First-principles data

NiPrLaN2 (Pnma, no. 62) was studied in r2SCAN, where its volume per atom equals 16.8 Å³ per atom.